* cubic Sc<sub>2</sub>MgTl [#225]: PBEsol volume 21.9 Å³ per atom
* tetragonal PbAl<sub>2</sub>ZrO<sub>6</sub> [#123]: MACE-MPA-0 (machine-learned potential) volume 10.6 Å³ per atom